DFT results

| Crystal | Space group | System | Method | Remark | Result | measured |
|---|---|---|---|---|---|---|
| SrMgAg | Pnma | - | PET-MAD-S 1.6 (machine-learned potential) | - | lowest Γ-point phonon frequency excluding acoustic modes (imaginary reported as negative) 50.34 cm-1 | - |
| Pt₃Cu₂Al₁₀ | C2/m | neutral antisite aluminum on the platinum sublattice (site 1 of 2), 45-atom cell, from the pure elements | DFT (r2SCAN) | doubtful | formation enthalpy 3.01 eV | - |
| Ti₅Co | P6₃/mmc | - | DFT (r2SCAN) | - | density of states within about 0.4 eV of the Fermi energy 1.136 states/eV per atom | - |
| Hf₂Co₂Au | P4/mbm | (100) slab, 6.9 Å film | HSE03 | doubtful | density of states within about 0.2 eV of the Fermi energy 0.841 states/eV per atom | - |
| Nb₄AuAlC₂ | P6̄m2 | (112̄0) slab, 7.8 Å film | BEEF-vdW | - | workfunction 3.96 eV | - |
| CrNi₈ | I4/mmm | substitutional zinc on the nickel site (next to 1 Cr and 11 Ni), 1 in 24 | DFT (r2SCAN) | - | density of states within about 0.4 eV of the Fermi energy 1.194 states/eV per atom; degree of spin polarisation around EF -18.56 %; highest spin moment of any atom 2.612 Bohr magnetons | - |
| InAl6P4As3 | R3m | neutral As vacancy (site 3 of 3), 42-atom cell, from the pure elements | hybrid DFT (HSE06) | doubtful: it includes the strain energy of another functional's geometry | formation enthalpy 4.51 eV | - |
| Hf7ZrN8 | P-1 | neutral Hf vacancy (site 4 of 4), 32-atom cell, from the pure elements | r2SCAN+D3(BJ)-ATM | doubtful: it includes the strain energy of another functional's geometry | formation enthalpy 1.59 eV | - |
| TaFe2Al | P4/mmm | neutral Ta vacancy, 32-atom cell | DFT (r2SCAN) | - | calculated E_LUMO − E_HOMO 0.000 eV | - |
| ScInW₂O₈ | P3̄m1 | - | hybrid DFT (HSE06) | - | E_f -2.33 eV atom⁻¹ | - |
| Ti₄CO₅ | P1̄ | - | hybrid DFT (HSE06) | - | density of states within about 0.4 eV of the Fermi energy 0.263 states/eV per atom | - |
| Sc₄Ta₂BC₃ | P1 | - | DFT (PBEsol) | - | average volume per atom 14.6 Å³ per atom | - |
| Sc₅ZrAu₄ | P4/mmm | (101) slab, 9.8 Å film | DFT (PBEsol) | - | calculated electronic band gap 0.00 eV | - |
| ZrO2 | Pca21 | (110) surface, 3.6 Å film | r2SCAN+D3(BJ)-ATM | - | surface energy per unit area 1.36 J m⁻² | ZrO2 (monoclinic, P21/c): mean surface energy = 3.4 J/m² (surface enthalpy, anhydrous surface, averaged over facets, calorimetry on nanoparticles) |
| VWSi₄ | P4/mmm | - | DFT (PBEsol) | - | density of states within about 0.2 eV of the Fermi energy 0.311 states/eV per atom | - |
| ilmenite-type calcium metastannate | - | substitutional scandium on the tin site, 25% Sc | DFT-LDA | - | net magnetic moment of the simulation cell (spin only) 1 Bohr magnetons; highest spin moment of any atom 0.155 Bohr magnetons | - |
| SnPSe₃ | P2₁/c | substitutional sulfur on the selenium site (site 2 of 3), 1 in 24 | r2SCAN0 | - | calculated largest Eg near the Fermi energy 3.273 eV; calculated E_LUMO − E_HOMO 3.273 eV | undoped SnPSe3 (P21/c): band gap = 1.73 eV (single crystal) |
| HfZrN2 | P63/mmc | - | DFT (r2SCAN) | - | average volume per atom 11.9 Å³ per atom | - |
| Cs₂TeCl₄Br₂ | I4/mmm | (100) slab, 3.8 Å film | hybrid DFT (HSE06) | - | ionisation energy 6.72 eV | - |
| wolframite-type scandium orthotantalate | - | substitutional indium on the tantalum site, 1 in 8 | hybrid DFT (HSE06) | - | calculated largest Eg near the Fermi energy 3.573 eV; calculated E_LUMO − E_HOMO 1.990 eV; net magnetic moment of the simulation cell (spin only) 2 Bohr magnetons; highest spin moment of any atom 0.827 Bohr magnetons | - |
| Fe₂Pt₃Al | Cmmm | (010) slab, 11.7 Å film | DFT (PBEsol) | - | net magnetization 1.09 Bohr magnetons per atom | - |
| UMoB₄ | Cmmm | substitutional hafnium on the uranium site, 1 in 4 | DFT (r2SCAN) | doubtful | net magnetic moment of the simulation cell (spin only) 4.199 Bohr magnetons | - |
| LaCu₆In₆ | C2/m | substitutional gold on the copper site (site 1 of 2), 1 in 12 | DFT (PBEsol) | - | substitution energy -0.55 eV | - |
| Y₃AsS₂ | P3̄m1 | - | DFT (r2SCAN) | - | E_f -2.17 eV atom⁻¹ | - |